Crystal, Symmetry, Theory, Result
ZrAuAl, P63mc, r²SCAN, Bader volume averaged over Zr sites 14.9 Å^3; Bader volume averaged over Au sites 31.4 Å^3; Bader volume averaged over Al sites 9.9 Å^3
Li3TeSe3Cl, R3m, r2SCAN+rVV10, Bader volume averaged over Li sites 3.8 Å^3; Bader volume averaged over Te sites 32.5 Å^3; Bader volume averaged over Se sites 41.1 Å^3; Bader volume averaged over Cl sites 35.0 Å^3
K3MoF8, No. 15, r2SCAN+U, Bader volume averaged over K sites 19.5 Å^3; Bader volume averaged over Mo sites 8.7 Å^3; Bader volume averaged over F sites 14.5 Å^3
Zr2BeAs, P21/m, r²SCAN, Bader volume averaged over Zr sites 16.3 Å^3; Bader volume averaged over Be sites 10.7 Å^3; Bader volume averaged over As sites 24.8 Å^3
H2BOF3·H2O, P21/c, r2SCAN+rVV10, Bader volume averaged over H sites 1.5 Å^3; Bader volume averaged over B sites 1.0 Å^3; Bader volume averaged over O sites 15.3 Å^3; Bader volume averaged over F sites 14.7 Å^3
Cs2KUSe4, No. 10, r2SCAN+rVV10, Bader volume averaged over Cs sites 40.1 Å^3; Bader volume averaged over K sites 20.9 Å^3; Bader volume averaged over U sites 20.6 Å^3; Bader volume averaged over Se sites 40.0 Å^3
C16H10ClNO2, No. 2, r2SCAN+rVV10, Bader volume averaged over C sites 10.1 Å^3; Bader volume averaged over H sites 6.1 Å^3; Bader volume averaged over O sites 18.0 Å^3; Bader volume averaged over N sites 13.1 Å^3; Bader volume averaged over Cl sites 28.5 Å^3
Ni(UO2)2(AsO4)2·12H2O, P-1, r2SCAN+U+rVV10, Bader volume averaged over Ni sites 9.0 Å^3; Bader volume averaged over U sites 14.9 Å^3; Bader volume averaged over H sites 1.9 Å^3; Bader volume averaged over As sites 7.9 Å^3; Bader volume averaged over O sites 17.6 Å^3